Calculated properties

As₈Te₉ in R3̄m by DFT-PBE (remark: doubtful: it includes the strain energy of another functional's geometry) → ΔEf 0.02 eV atom⁻¹
TiWRu₂ in P4/mmm by DFT-PBEsol → ΔEf -0.27 eV atom⁻¹
Pb₂SnHfO₆ in R3m by DFT-PBE → ΔEf -1.91 eV atom⁻¹
Er₃Mn₃Sb₄ in Fdd2 by DFT-PBE → ΔEf -0.37 eV atom⁻¹
Ag2CdVF8 in I-4 by PBE+U → ΔEf -2.21 eV atom⁻¹
La3Au in P63/mmc by PET-OMat-S (machine-learned potential) → ΔEf -0.27 eV atom⁻¹
EuMnIn₄ in Pmma by PBE+U → ΔEf -0.14 eV atom⁻¹
IrNiCu₄Ga₄ in P4mm by DFT-PBE (remark: doubtful: it includes the strain energy of another functional's geometry) → ΔEf -0.08 eV atom⁻¹
CuMnV₂Se₇ in C2 by PET-OMat-S (machine-learned potential) → ΔEf -0.33 eV atom⁻¹
Al5P3Sb2 in R3m by PET-MAD-S 1.6+D3(BJ) (machine-learned potential) → ΔEf -0.44 eV atom⁻¹
Ni2GaPO6 in Cmcm by PBE+U → ΔEf -1.91 eV atom⁻¹
CSiO₄ in F4̄3m by DFT-PBE → ΔEf -1.67 eV atom⁻¹